DFT results

At the DFT (PBE) level, Al2PAs (P-4m2) (+1.5% shear strain between [001] and [110]) shows a strain energy per atom of 0.867 meV atom⁻¹ and a σ_shear of 0.833 GPa. According to PET-OMat-S (machine-learned potential), Cu2GaAlO4 (C2/m) (-1% biaxial strain in the (001) plane) has a strain energy per atom of 2.615 meV atom⁻¹ and a ⟨σ_∥⟩ (tension positive) of -3.882 GPa. At the PET-OMat-S+D3(BJ) (machine-learned potential) level, HfO4Zr (Pc, monoclinic) ((001)-plane biaxial strain: +3%) shows a strain energy per atom of 24.98 meV atom⁻¹ and a ⟨σ_∥⟩ (tension positive) of 11.17 GPa. According to DFT (PBE), ZnSnPAs (Pmm2) (+1% uniaxial strain along [010], other dimensions held) has a strain energy per atom of 0.801 meV atom⁻¹ and a longitudinal stress in uniaxial tension (+) or compression (−) of 1.115 GPa. According to DFT (PBE), tetragonal BaO3Ti (uniaxial ε_[001] = -4.5%, ε_⊥ = 0) has a strain energy per atom of 9.884 meV atom⁻¹ and a longitudinal stress in uniaxial tension (+) or compression (−) of -5.496 GPa. At the DFT (PBEsol) level, GeO4Sn (P21/c, monoclinic) ((001)-plane biaxial strain: -0.8%) shows a strain energy per atom of 1.763 meV atom⁻¹ and a ⟨σ_∥⟩ (tension positive) of -3.607 GPa. According to MACE-MPA-0 (machine-learned potential), Al4GaN6Y (Cm, monoclinic) (under biaxial strain of +4.5% in the (100) plane, other dimensions fixed) has a strain energy per atom of 52.91 meV atom⁻¹ and a ⟨σ_∥⟩ (tension positive) of 14.07 GPa. According to PET-OMAD-S (machine-learned potential), GeHfRh (P-62m, hexagonal) ((0001)-plane biaxial strain: +0.75%) has a strain energy per atom of 1.213 meV atom⁻¹ and a ⟨σ_∥⟩ (tension positive) of 1.666 GPa. According to DFT (PBEsol), Al2GaInO6 (Cm, monoclinic) ((010)-plane biaxial strain: +3%) has a strain energy per atom of 19.19 meV atom⁻¹ and a ⟨σ_∥⟩ (tension positive) of 9.450 GPa. At the r2SCAN+D3(BJ) level, cristobalite-like BO4P ((001)-plane biaxial strain: +0.75%) shows a strain energy per atom of -0.070 meV atom⁻¹ and a ⟨σ_∥⟩ (tension positive) of 0.679 GPa. According to PBE0+D4, CaINNa2 (P4/mmm, tetragonal) (under uniaxial strain of +1.5% in the [100] direction) (remark: doubtful: it includes the strain energy of another functional's geometry) has a strain energy per atom of 2.968 meV atom⁻¹. According to PET-OMat-S (machine-learned potential), Ge4Si7Sn3 (Cm, monoclinic) ((010)-plane biaxial strain: +2.4%) has a strain energy per atom of 11.48 meV atom⁻¹ and a ⟨σ_∥⟩ (tension positive) of 3.075 GPa. At the DFT (PBEsol) level, Ge3N8Si3 (C2, monoclinic) ((001)-plane biaxial strain: +1.5%) shows a strain energy per atom of 6.689 meV atom⁻¹ and a ⟨σ_∥⟩ (tension positive) of 6.899 GPa. According to PET-OMAD-S (machine-learned potential), GeN4SiSn (Pm, monoclinic) ((001)-plane biaxial strain: +1%) has a strain energy per atom of 2.124 meV atom⁻¹ and a ⟨σ_∥⟩ (tension positive) of 2.627 GPa. According to DFT (PBEsol), In7Te10 (R32, rhombohedral) ((11-20)-plane biaxial strain: -2.4%) has a strain energy per atom of 5.280 meV atom⁻¹ and a ⟨σ_∥⟩ (tension positive) of -1.036 GPa. At the optB88-vdW level, cadmoselite (CdSe) (under uniaxial strain of +3% in the [0001] direction) shows a strain energy per atom of 4.730 meV atom⁻¹ and a longitudinal stress in uniaxial tension (+) or compression (−) of 1.668 GPa. At the DFT (PBEsol) level, In2Ga2AlAs5 (Cm) (+0.5% uniaxial strain along [001]) shows a strain energy per atom of 0.112 meV atom⁻¹ and a longitudinal stress in uniaxial tension (+) or compression (−) of 0.314 GPa. According to MACE-MPA-0 (machine-learned potential), CHfN4Zr4 (R-3m, rhombohedral) ((11-20)-plane biaxial strain: +3%) has a strain energy per atom of 31.75 meV atom⁻¹ and a ⟨σ_∥⟩ (tension positive) of 13.03 GPa. According to DFT (r2SCAN), HfO9Sr3Ti2 (P4/mmm, tetragonal) (under uniaxial strain of -1.2% in the [001] direction) has a strain energy per atom of 2.000 meV atom⁻¹ and a longitudinal stress in uniaxial tension (+) or compression (−) of -4.112 GPa. According to DFT (PBE), high-temperature clinoenstatite (MgO3Si) ((010)-plane biaxial strain: -0.5%) has a strain energy per atom of 0.489 meV atom⁻¹ and a ⟨σ_∥⟩ (tension positive) of -1.226 GPa. At the PET-OMat-S (machine-learned potential) level, Br6Cs2CuIn (I4/mmm, tetragonal) ((110)-plane biaxial strain: +0.75%) shows a strain energy per atom of 0.344 meV atom⁻¹ and a ⟨σ_∥⟩ (tension positive) of 0.201 GPa. At the PET-OMAD-S (machine-learned potential) level, HfZrTiN3 (Imm2) (-3% biaxial strain in the (001) plane, other dimensions held) shows a strain energy per atom of 39.89 meV atom⁻¹ and a ⟨σ_∥⟩ (tension positive) of -21.15 GPa. According to MACE-MPA-0 (machine-learned potential), CdS3Se3Zn5 (P3m1, trigonal) (+2.25% [1-100]/[11-20] shear strain) has a strain energy per atom of 1.068 meV atom⁻¹ and a σ_shear of 0.662 GPa. At the Tersoff (force field) level, OZn (F-43m, cubic) ((111)-plane biaxial strain: -2%) shows a strain energy per atom of 6.710 meV atom⁻¹ and a ⟨σ_∥⟩ (tension positive) of -4.639 GPa. According to PET-OMat-S (machine-learned potential), Fe2Co3Ni3 (P-4m2) (+0.5% biaxial strain in the (001) plane) has a strain energy per atom of 0.313 meV atom⁻¹ and a ⟨σ_∥⟩ (tension positive) of 0.907 GPa. According to PET-MAD-S 1.6 (machine-learned potential), niccolite (AsNi) (under uniaxial strain of +1.5% in the [11-20] direction) has a strain energy per atom of 1.385 meV atom⁻¹ and a longitudinal stress in uniaxial tension (+) or compression (−) of 2.174 GPa. At the CHGNet 0.3.0 (machine-learned potential) level, delafossite CoO2Pd (under uniaxial strain of -1.5% in the [1-100] direction) shows a strain energy per atom of 0.680 meV atom⁻¹ and a longitudinal stress in uniaxial tension (+) or compression (−) of -1.379 GPa. According to vdW-DF-C09, STi (P63/mmc, hexagonal) (under uniaxial strain of +3% in the [11-20] direction) has a strain energy per atom of 6.091 meV atom⁻¹ and a longitudinal stress in uniaxial tension (+) or compression (−) of 4.523 GPa. According to PET-OMat-S (machine-learned potential), HfN5Ti2Zr2 (Immm, orthorhombic) ((001)-plane biaxial strain: +1%) has a strain energy per atom of 3.124 meV atom⁻¹ and a ⟨σ_∥⟩ (tension positive) of 4.447 GPa. According to WC, Pb2S3Sn (Immm, orthorhombic) (under biaxial strain of +4.5% in the (001) plane, other dimensions fixed) has a strain energy per atom of 38.91 meV atom⁻¹ and a ⟨σ_∥⟩ (tension positive) of 5.118 GPa. At the rigid-ion Morse (force field) level, GeO8Sn3 (C2/m, monoclinic) ((001)-plane biaxial strain: +3%) shows a strain energy per atom of 21.62 meV atom⁻¹ and a ⟨σ_∥⟩ (tension positive) of 9.900 GPa. According to rigid-ion Morse (force field), Ba2O6SnTi (P4mm, tetragonal) ((001)-plane biaxial strain: -1%) (remark: doubtful) has a strain energy per atom of 2.269 meV atom⁻¹ and a ⟨σ_∥⟩ (tension positive) of -2.767 GPa.